When Ta substituting for Fe (site 2 of 2) in FeSi2 (space group Cmce) (1 in 16) is calculated with DFT-PBEsol, the net spin moment of the cell is 0.996 μB and the largest spin moment on one atom is 0.305 μB.

When W5Sn (space group Cmmm) is calculated with DFT (LDA) (remark: doubtful: it includes the strain energy of another functional's geometry), the formation energy is 0.34 eV per atom.

When scandium incorporated on the titanium sublattice (Sc(Ti)) (12-fold site) in Ti5Co2 (space group P-1) (1 in 20) is calculated with DFT-HSE06 (remark: doubtful: the cell isn't fully relaxed), the density of states within about 0.4 eV of the Fermi level is 0.422 states/eV per atom.

When nickel incorporated on the tantalum sublattice (Ni(Ta)) in wolframite indium orthotantalate (1 in 4) is calculated with GAM, the calculated widest gap near the Fermi level is 2.310 eV and the calculated gap between filled and empty levels is 0.000 eV.

When the (100) face of Pb4SnSe5 (space group Immm) (4.3 Å film) is calculated with DFT-PBEsol, the surface energy is 0.26 J/m².

We ran HSE12 on the (001) face of SrBiBS4 (space group C2/m) (14.6 Å film) and found that its ionization energy is 6.57 eV.

When the (10-10) surface of MgCuP (space group P-62m) (10.9 Å film) is calculated with r2SCAN+rVV10, the surface energy is 1.30 J/m².

When gold incorporated on the iron sublattice (Au(Fe)) in FeV2O4 (space group Fd-3m) (1 in 4) is calculated with DFT-PBEsol, the lattice constant a is 8.370 Å, the mean distance from the doped site to its 4 nearest neighbours is 2.169 Å and the change in volume per atom is 2.937 %.

When the (101) face of Zr4AlAs (space group P4/mcc) (8.4 Å film) is calculated with DFT-PBEsol, the surface energy is 1.92 J/m².

We ran DFT-PBEsol on a film, in (010) orientation, of thallium monofluoride (about 9 Å thick, with Cs for the outermost Tl) and found that its ionization energy is 4.33 eV.

When a neutral sulfur-on-mercury antisite (S(Hg)) in mercury(II) sulfide (space group P42/mnm) (32-atom cell, Hg-rich) is calculated with DFT-r2SCAN, the formation energy is 2.59 eV.

We ran DFT (LDA) on a neutral aluminum-on-hafnium antisite (Al(Hf)) in Hf2IrAl8 (space group P4/mmm) (33-atom cell, from the pure elements) (remark: doubtful: it includes the strain energy of another functional's geometry) and found that its formation energy is 1.98 eV.

When a neutral Ta vacancy (next to 3 Mo and 11 Ta) in Ta7Mo (space group R-3m) (32-atom cell) is calculated with DFT-PBEsol, the density of states within about 0.4 eV of the Fermi level is 1.162 states/eV per atom.

We ran DFT-r2SCAN on a neutral titanium vacancy defect (Vac(Ti)) in TiCoSi (space group P4/nmm) (24-atom cell, from the pure elements) and found that its formation energy is 3.79 eV.

When Ga6Sn (space group P4/nbm) is calculated with DFT-r2SCAN, the volume is 19.6 Å³ per atom.

When Mg2TiAu3 (space group P4/mmm) is calculated with DFT-PBEsol, the bulk modulus is 107 GPa.

We ran optPBE-vdW on IrNi4 (space group I4/m) and found that its magnetic moment is 0.19 μB per atom.

When the (11-20) face of TiAuAl (space group P63/mmc) (4.4 Å film) is calculated with DFT-PBEsol, the work function is 4.77 eV.

When a neutral scandium vacancy defect (Vac(Sc)) (3-fold site) in Sc3GeN2 (space group P63/mmc) (36-atom cell) is calculated with DFT-HSE06, the density of states within about 0.4 eV of the Fermi level is 0.172 states/eV per atom.

We ran HISS on AgHS (space group Aem2) and found that its calculated smallest direct gap is 3.854 eV and its hole mass (harmonic mean over directions) is 0.479 m_e.

We ran DFT-r2SCAN on manganese incorporated on the molybdenum sublattice (Mn(Mo)) in ordered TaW0.5Mo0.5 (space group Fm-3m) (1 in 8) and found that its substitution energy is 0.54 eV.

When the (100) face of TiMn2Ga5 (space group I4/mmm) (5.7 Å film) is calculated with DFT-PBEsol, the mean distance to the nearest neighbour is 2.573 Å, the distance between the film's outermost nuclei is 4.143 Å and the shortest distance between two atoms is 2.489 Å.

When Ag2SiSeTe2 (space group Cmc21) is calculated with r2SCAN+D4 (remark: doubtful: it includes the strain energy of another functional's geometry), the formation energy is -0.13 eV per atom.

We ran DFT-PBEsol on ordered Sn0.5Ge0.5Se2 (space group P1) and found that its mean distance from Sn to its 4 nearest neighbours is 2.552 Å.

When Hf2ZrO (space group Pnna) is calculated with DFT-r2SCAN, the density of states within about 0.4 eV of the Fermi level is 0.437 states/eV per atom.

We ran r2SCAN+rVV10 on Ge substituting for Si (4-fold site) in Co3Si7 (space group Im-3m) (1 in 28) and found that its substitution energy is 0.37 eV.

When the (10-10) face of VMoSi (space group P-62m) (23.0 Å film) is calculated with r2SCAN+SOC, the density of states within about 0.2 eV of the Fermi level is 0.560 states/eV per atom.

When a neutral iron-on-titanium antisite (Fe(Ti)) in Ti2FeIr (space group P4/mmm) (32-atom cell, from the pure elements) is calculated with PET-OMat-S (machine-learned potential), the formation energy is 1.01 eV.

When Pb substituting for Ti (next to 3 C) in Ti4Ga2CN (space group P-3m1) (1 in 16) is calculated with r2SCAN+SOC (remark: doubtful: it includes the strain energy of another functional's geometry), the substitution energy is 5.59 eV.

When Zr2Ti2Se5S3 (space group Cm) is calculated with r2SCAN+D3(BJ), the density is 4.681 g/cm³, the mean distance to the nearest neighbour is 2.504 Å, the lattice constant a is 12.00 Å, the lattice constant b is 7.248 Å, the lattice constant c is 8.625 Å and the β of the conventional cell is 133.3 °.

We ran DFT-r2SCAN on the (110) face of ordered CoGa0.8Al0.2 (space group P4/mmm) (8.0 Å film) and found that its mean distance to the nearest neighbour is 2.415 Å, its distance between the film's outermost nuclei is 6.400 Å and its shortest distance between two atoms is 2.365 Å.

We ran MACE-MPA-0 (machine-learned potential) on cadmium incorporated on the copper sublattice (Cd(Cu)) in La2AuCu2 (space group P4/mbm) (1 in 12) and found that its substitution energy is 0.36 eV.